Calculated properties

With r²SCAN+rVV10, we obtain for a surface N atom (bonded to 2 H and Si, and to Mg of the adsorbate; donating an H bond to N; 0.1 Å above the adsorbate-free surface's top heavy atom) beside intact adsorbed MgCp2 on β-Si3N4(0001) with 6.0 NH2 and 6.0 NH per nm² (coverage 0.67 per nm²) (remark: partly dissociated, with a bond stretched by over 18%) a N–H bond length of 1.03 Å, a N–Si bond length of 1.78 Å, a d(N–Mg_ads) of 2.17 Å and a H···N distance of the donated hydrogen bond of 2.17 Å.